Simulation summary

Crystal; Symmetry; System; Theory; Remark; Result
Ga4Al2SbPAs4; C2, monoclinic; -; DFT-PBEsol; -; me* 0.06 m₀
VS2; P-3m1, trigonal; sheet, thickness of 2 layers; DFT-PBE; -; N(E) within ~0.2 eV of EF 0.709 states/eV per atom
rhombohedral BiAlO3; R3c; (11-20) surface, 10.7 Å film; DFT-PBEsol; -; "mean nearest-neighbour distance 1.944 Å; z_max − z_min of the slab's atomic positions 10.14 Å; minimum nearest-neighbour distance 1.800 Å"
WZ GaAs; -; -; GFN1-xTB (tight binding); -; elastic modulus C44 21.74 GPa
ZrTiSe4; Cmmm, orthorhombic; -; DFT-PBEsol; -; E_form -1.08 eV/atom
RbCu4S3; P4/mmm, tetragonal; neutral Cu_i center, 32-site supercell, all Δμ = 0 relative to the elemental phases; DFT (LDA); doubtful: it includes the strain energy of another functional's geometry; ΔEf 0.27 eV
Cu4SbAs; P4mm, tetragonal; Ge_As center, substituted fraction x = 1/4; optB88-vdW; -; N(E) within ~0.4 eV of EF 0.312 states/eV per atom
CsCl-type MgAu; -; -; PW91; -; N(E) within ~0.4 eV of EF 0.286 states/eV per atom